First-principles data

## OH-terminated α-cristobalite SiO₂(101) with 4.9 single Si-OH groups per nm², band of the Si-O stretch of OH bonded to Hf and Si (mixed with the motion of the slab's own bonds; one mode per cell) at the reacting site after the step O-HfCl3* + NH3 → O-HfCl2(NH2)* + HCl (earlier: HfCl4 binds at O-H and loses Cl as HCl), simulation cell of 1.6 nm²
r2SCAN+rVV10 results
remark: not checked against measurements; the product may have lower forms
per-cell infrared absorption intensity for light polarized normal to the surface: 57 km/mol